First-principles data

compound	symmetry	system	method	result
LaCoNiAs2	Cmme, #67	-	r²SCAN-L	mean density of states in a window of roughly ±0.4 eV centred on EF 0.616 states/eV per atom
FePd2Cu	I4/mmm, #139	(100) slab, 5.8 Å thin film	HISS	calculated Eg 0.00 eV